r2SCAN molecular dynamics predicts that the recoil ejection of S from the surface of MoS2 monolayer after addition of O at an areal density of 5.7 per square nanometre (kick along the outward normal to the S atom, which has 2 S-Mo and 1 S-S bonds to the surface and lies 4.55 Å below the highest atom, 1.40 nm² cell at 0 K, one trajectory after a recoil of 6.802 eV) has a magnetisation integrated within the S's atomic spheres at t = 8.56 fs of 0.00 μB, a magnetisation integrated within the S's atomic spheres at t = 18.58 fs of 0.42 μB, a magnetisation integrated within the S's atomic spheres at t = 28.56 fs of 0.51 μB, a magnetisation integrated within the S's atomic spheres at t = 42.61 fs of 1.01 μB, a magnetisation integrated within the S's atomic spheres at t = 58.8 fs of 1.18 μB and a magnetisation integrated within the S's atomic spheres at t = 76.29 fs of 1.19 μB.